Formula & Functional & Remark & Reaction threshold energy from thermochemistry at 0 K [eV] \\
\hline
gas-phase dissociative ionization e⁻ + ZrMeF2 → ZrF2 + CH3⁺ + 2 e⁻ & CCSD(T)//ωB97X-D3(BJ) & not checked against measurements; a ground state's spin is unsure & 13.03 \\